First-principles data

When the neutral S self-interstitial (S(i)) in InS (P-6m2) (32-atom supercell, In-rich conditions) is calculated with PBEsol+D3(BJ) (remark: doubtful: it includes the strain energy of another functional's geometry), the formation enthalpy is 2.40 eV. We ran DFT-PBE on a neutral P vacancy (site 2 of 4) in Al7P4As3 (R3m) (42-atom cell, from the pure elements) and found that its formation enthalpy is 4.10 eV. When a neutral Ge vacancy (V(Ge)) (next to 1 C) in Ge3C (P6_3mc) (32-atom supercell, Ge-rich conditions) is calculated with PET-MAD-S 1.6 (machine-learned potential), the formation enthalpy is 0.76 eV. When a neutral Bi antisite on the Tl site (Bi(Tl)) in TlBiS2 (R-3m) (in-plane strain: +1.5% biaxial, plane: (0001), cell size: 28 atoms, μ_i = μ_i(pure element)) is calculated with PET-OMat-S (machine-learned potential), the formation enthalpy is 1.35 eV. When a neutral S vacancy (V(S)) (site 2 of 4) in TaMo2ReS8 (Pmm2) (24-atom supercell, referenced to the pure elements) is calculated with PET-MAD-S 1.6 (machine-learned potential) (remark: doubtful: it includes the strain energy of another functional's geometry), the formation enthalpy is 2.92 eV. When a neutral C vacancy (Vac(C)) (next to 3 Ta and 3 V) in Ta2VC3 (P-3m1) (24-atom supercell, referenced to the pure elements) is calculated with DFT-PBE, the formation enthalpy is 0.07 eV. When a neutral Sc vacancy in Y2ScAlN4 (R-3m) (32-atom cell, from the pure elements) is calculated with MACE-MPA-0 (machine-learned potential), the formation enthalpy is 8.41 eV. When a neutral Mn-on-Te antisite in Zr6MnTe2 (P31m) (27-atom cell, from the pure elements) is calculated with MACE-MPA-0 (machine-learned potential), the formation enthalpy is 2.41 eV. We ran PET-OMat-S (machine-learned potential) on a neutral In vacancy (V(In)) in GaInSb2 (P3m1) (36-atom supercell, referenced to the pure elements) and found that its formation enthalpy is 1.84 eV. We ran DFT-PBEsol on a neutral Ag vacancy (V(Ag)) in NaAgSe (P4/nmm) (24-atom supercell, referenced to the pure elements) and found that its formation enthalpy is 0.59 eV. We ran DFT (LDA) on a neutral Mn antisite on the Cr site (Mn(Cr)) in MnCr2O4 (I4_1md) (28-atom supercell, referenced to the pure elements) (remark: doubtful: it includes the strain energy of another functional's geometry) and found that its formation enthalpy is 1.05 eV. When a neutral Si vacancy (V(Si)) (site 1 of 5) in Ti8Si7Ge (C2/m) (32-atom supercell, referenced to the pure elements) is calculated with PET-OMat-S (machine-learned potential), the formation enthalpy is 1.94 eV. When a neutral Ga antisite on the B site (Ga(B)) in GaBP2 (R3m) (28-atom supercell, referenced to the pure elements) is calculated with DFT (LDA) (remark: doubtful: it includes the strain energy of another functional's geometry), the formation enthalpy is -0.75 eV. We ran DFT-r2SCAN on a neutral C interstitial in TaNb3V2C6 (C2/m) (36-atom cell, from the pure elements) (remark: doubtful: it includes the strain energy of another functional's geometry) and found that its formation enthalpy is 3.72 eV. When a neutral Pd vacancy (V(Pd)) in PdAu (R-3m) (32-atom supercell, Pd-rich conditions) is calculated with DFT-r2SCAN (remark: doubtful), the formation enthalpy is 1.21 eV. When a neutral Ga vacancy (V(Ga)) in Au4Al5Ga3 (P-43m) (24-atom supercell, referenced to the pure elements) is calculated with SevenNet-0 (machine-learned potential), the formation enthalpy is 0.72 eV. We ran DFT (LDA) on a neutral Bi antisite on the Ag site (Bi(Ag)) in BiAgSeTe (R3m) (28-atom supercell, referenced to the pure elements) and found that its formation enthalpy is 0.64 eV. We ran DFT-PBEsol on a neutral O interstitial (O(i)) in In5AlSb6 (Pmm2) (24-atom supercell, referenced to the pure elements) and found that its formation enthalpy is -2.15 eV. We ran PET-OMat-S (machine-learned potential) on a neutral Sb vacancy (V(Sb)) in Pd2InSb (P4/mmm) (32-atom supercell, referenced to the pure elements) and found that its formation enthalpy is 0.38 eV. We ran DFT-PBE on a neutral O interstitial (O(i)) in Hf2Zr3MoN6 (Pm) (24-atom supercell, referenced to the pure elements) (remark: doubtful: it includes the strain energy of another functional's geometry) and found that its formation enthalpy is -0.08 eV. When a neutral In antisite on the Ga site (In(Ga)) (site 2 of 2) in In2Ga2AlAs5 (Cm) (30-atom supercell, referenced to the pure elements) is calculated with DFT-PBE (remark: doubtful), the formation enthalpy is 0.17 eV. We ran DFT-PBEsol on a neutral Si-on-C antisite (next to 3 Si and 1 Ti) in TiSiC2 (P63mc) (32-atom cell, from the pure elements) and found that its formation enthalpy is 1.88 eV. We ran DFT-PBEsol on a neutral Sc antisite on the Al site (Sc(Al)) in Sc2Ga2AlN5 (R-3m) (40-atom supercell, referenced to the pure elements) and found that its formation enthalpy is -1.14 eV. When a neutral H interstitial (H(i)) in Mg3ZnO4 (P4/mmm) (in-plane strain: +1.6% biaxial, plane: (001), cell size: 32 atoms, μ_i = μ_i(pure element)) is calculated with LAK (remark: doubtful: it includes the strain energy of another functional's geometry), the formation enthalpy is 3.57 eV.